First-principles data

tetragonal Cu-Au-In compound CuAu₂In [No. 123] by r2SCAN => ρ_calc 13.98 g/cc, mean NN distance 2.848 Å, a-axis length 4.204 Å, unit-cell parameter c 3.844 Å, average distance from the Cu site to its 12 nearest neighbors 2.890 Å
tetragonal NaLiCdSnTe₄ [No. 82] by HSE06 => ρ_calc 4.475 g/cc, mean NN distance 2.812 Å, a-axis length 6.891 Å, unit-cell parameter c 12.05 Å, mean bond length at the Na site for 4-fold coordination 3.087 Å, mean bond length at the Li site for 4-fold coordination 2.793 Å
monoclinic ordered In₀.₄Sc₀.₆N [No. 12] by HSE06 => ρ_calc 6.122 g/cc, mean NN distance 2.243 Å, a-axis length 10.67 Å, b-axis lattice constant 3.223 Å, unit-cell parameter c 7.847 Å, lattice parameter β (conventional cell) 119.1 °
tetragonal Au-Cu-Li compound AuCu₃Li₄ [No. 123] by r2SCAN => ρ_calc 6.545 g/cc, mean NN distance 2.608 Å, a-axis length 3.688 Å, average distance from the Li site to its 12 nearest neighbors 2.652 Å
tetragonal W-Ru-Al compound WRuAl₂ [No. 139] by r2SCAN => ρ_calc 9.661 g/cc, mean NN distance 2.714 Å, a-axis length 3.838 Å, unit-cell parameter c 7.909 Å, average distance from the Al site to its 12 nearest neighbors 2.741 Å
tetragonal Ca₂SeH₂ [No. 139] by r2SCAN => ρ_calc 3.187 g/cc, mean NN distance 2.452 Å, a-axis length 3.745 Å, unit-cell parameter c 11.97 Å, average distance from the Ca site to its 4 nearest neighbors 2.278 Å
triclinic HfZrTiTe₃S₃ [No. 1] by r2SCAN+D3(BJ) => ρ_calc 5.580 g/cc, mean NN distance 2.579 Å, a-axis length 6.466 Å, b-axis lattice constant 6.472 Å, unit-cell parameter c 6.533 Å, mean bond length at the S site for 3-fold coordination 2.503 Å
orthorhombic LuSF [No. 63] by r2SCAN => ρ_calc 7.822 g/cc, mean NN distance 2.447 Å, mean bond length at the Lu site for 3-fold coordination 2.219 Å; vs observed: LuSF (hexagonal β, P63/mmc): density 6.73 g/cm³ (X-ray density)
monoclinic InGa₆N₄Sb₃ [No. 8] by r2SCAN => ρ_calc 6.205 g/cc, mean NN distance 2.128 Å, a-axis length 13.97 Å, b-axis lattice constant 3.257 Å, unit-cell parameter c 11.23 Å, lattice parameter β (conventional cell) 92.16 °
tetragonal ordered Cs₀.₅Rb₁.₅Se [No. 115] by HSE06 => ρ_calc 3.332 g/cc, mean NN distance 3.527 Å, a-axis length 5.778 Å, unit-cell parameter c 8.171 Å, average distance from the Se site to its 8 nearest neighbors 3.538 Å
orthorhombic sodium aluminum hydride NaAlH₄ [No. 63] by r2SCAN => ρ_calc 1.141 g/cc, mean NN distance 1.725 Å, a-axis length 7.024 Å, b-axis lattice constant 6.401 Å, unit-cell parameter c 6.992 Å, average distance from the Al site to its 4 nearest neighbors 1.621 Å; vs observed: NaAlH4 (I41/a): density 1.251 g/cm³
rhombohedral mercury indium selenide HgIn₂Se₂ [No. 166] by HSE06 => ρ_calc 5.598 g/cc, mean NN distance 2.926 Å, a-axis length 4.038 Å, unit-cell parameter c 37.07 Å, average distance from the In site to its 4 nearest neighbors 2.685 Å
Rh4Sn3Pb5 [P-43m], +1.2% uniaxial strain along [110] by r2SCAN => ρ_calc 10.76 g/cc, mean NN distance 2.797 Å, shortest Pb nearest-neighbour distance 2.753 Å, maximum distance from Pb to its first-shell neighbors 3.285 Å, average strain perpendicular to the loading direction -0.532 %
orthorhombic potassium rubidium chromium hydride KRbCrH₅ [No. 47] by HSE06 (remark: not the ground state) => ρ_calc 2.199 g/cc, mean NN distance 2.028 Å, a-axis length 3.630 Å, b-axis lattice constant 5.979 Å, unit-cell parameter c 6.318 Å, mean bond length at the Rb site for 10-fold coordination 2.973 Å
rhombohedral rubidium gallium indium chloride RbGaIn₂Cl₆ [No. 146] by PBEsol => ρ_calc 3.312 g/cc, mean NN distance 2.588 Å, a-axis length 7.621 Å, unit-cell parameter c 17.87 Å, average distance from the Ga site to its 6 nearest neighbors 2.379 Å
orthorhombic V-Ga compound V₅Ga [No. 65] by r2SCAN => ρ_calc 6.700 g/cc, mean NN distance 2.527 Å, a-axis length 4.254 Å, unit-cell parameter c 3.081 Å, average distance from the Ga site to its 14 nearest neighbors 2.783 Å